First-principles data

Mg3VRh4 (space group R-3m), (10-10) surface, 6.2 Å film | DFT (r2SCAN) | mean nearest-neighbour distance 2.484 Å | film thickness measured between the outermost atomic centers 5.655 Å | minimum distance between any two atoms 2.249 Å
orthorhombic Ba2CuSn3 (space group Fmmm), Vac_Ba⁰ (next to 4 Cu and 8 Sn), 24-atom supercell | DFT (r2SCAN) | D(E) averaged from about 0.4 eV below to about 0.4 eV above EF 0.432 states/eV per atom
Ga4P2AsSb (space group Pm), neutral Ga-on-P antisite (site 1 of 2), 32-atom cell, from the pure elements | hybrid DFT (HSE06) (remark: doubtful: it includes the strain energy of another functional's geometry) | defect formation enthalpy ΔHf 2.2 eV
tetragonal LaCuNiGe2(100) surface (space group I-4m2), film 6.3 angstroms in thickness | WC | work function φ 3.6 eV
orthorhombic NiTeO4(110) surface (space group Imma), film 6.4 angstroms in thickness | HISS (remark: not the ground state) | net spin moment 0.1 μB per atom
CdPSe2S, nanosheet | hybrid DFT (HSE06) | ionization potential 6.4 eV
rhombohedral In3Te2(11-20) surface (space group R-3m), film 4.3 angstroms in thickness | HISS (remark: doubtful: it includes the strain energy of another functional's geometry) | surface energy γ 0.2 J/m2
BaHfS3 (space group Cmmm), V substituting for Hf, 1 in 6 | DFT (r2SCAN) | ΔE_sub 3.0 eV
orthorhombic SrLaCuTe3 (space group Cmcm) | DFT (r2SCAN) | calculated largest eigenvalue gap in the neighborhood of the Fermi level 1.114 eV | calculated gap between the highest occupied and lowest unoccupied levels 1.114 eV
orthorhombic Cs2PdSe2 (space group Immm) | hybrid DFT (HSE06) | cell parameter a 3.858 Å | unit cell dimension b 7.908 Å | c-axis lattice parameter 10.75 Å | volumetric mass density 5.370 g/cc | mean nearest-neighbour distance 2.974 Å | mean Cs–neighbor distance (17 nearest neighbors) 4.046 Å
orthorhombic ordered In0.5Ga0.5As (space group Pmc2_1) | hybrid DFT (HSE06) | cell parameter a 4.150 Å | unit cell dimension b 7.215 Å | c-axis lattice parameter 6.840 Å | volumetric mass density 5.423 g/cc | mean nearest-neighbour distance 2.506 Å | minimum distance between any two atoms 2.459 Å
hexagonal Zr5AgSn3 (space group P6_3/mcm), Cd_Ag, on 1 of 4 sublattice sites | DFT-PBEsol | D(E) averaged from about 0.4 eV below to about 0.4 eV above EF 0.740 states/eV per atom
CuAu-type LiBi(110) surface, film 7.1 angstroms in thickness | r²SCAN+SOC | work function φ 4.1 eV
PbTi2O5 (space group Pmmn) | DFT-PBEsol | hole eff. mass (directional harmonic avg.) 1.620 m_e | VRH shear modulus G 35.46 GPa | Young's modulus (Voigt–Reuss–Hill average) 87.20 GPa | polycrystalline Poisson's ratio ν (Hill average) 0.230 | aggregate compressional wave velocity VP 4.176 km s⁻¹
tetragonal CaNi4Si6 (space group I-42m) | r²SCAN-L | D(E) averaged from about 0.4 eV below to about 0.4 eV above EF 0.351 states/eV per atom
YPd2Ga (space group Pnma), (100) surface, 10.9 Å film | hybrid DFT (HSE06) | work function φ 4.3 eV
hexagonal Ti2Co3Si(10-10) surface (space group P6_3/mmc), film 12.4 angstroms in thickness | optB88-vdW | work function φ 3.9 eV
Cd3ZnS2Te2 (space group Pm), I substituting for S (next to 4 Cd), 1 in 8 | PET-MAD-S 1.6 (machine-learned potential) | ΔE_sub 0.7 eV
SrBi2O4 (space group C2/m), Pd substituting for Bi (site 2 of 2), 12.5% Pd | hybrid DFT (HSE06) | calculated gap between the highest occupied and lowest unoccupied levels 1.732 eV | total spin magnetic moment of the cell 1 Bohr magnetons | largest local magnetic moment (spin contribution) 0.396 Bohr magnetons
SrGe2 (space group Pnma), neutral Ar interstitial, 24-atom cell, Ge-rich | DFT (r2SCAN) (remark: doubtful) | defect formation enthalpy ΔHf 3.4 eV
monoclinic Ba2Ti6O13 (space group C2/m), Lu_Ti (site 3 of 3), on 1 of 12 sublattice sites | vdW-DF-cx | D(E) averaged from about 0.4 eV below to about 0.4 eV above EF 0.300 states/eV per atom
rhombohedral Sc8C3O (space group R-3m) | HISS | D(E) averaged from about 0.4 eV below to about 0.4 eV above EF 0.429 states/eV per atom
tetragonal Sc2CrO6 (space group I-42m) | DFT (r2SCAN) | volume per atom 12 Å3/atom
tetragonal VNi(110) surface (space group P4/mmm), film 5.3 angstroms in thickness | hybrid DFT (HSE06) (remark: doubtful: it includes the strain energy of another functional's geometry) | surface energy γ 2.8 J/m2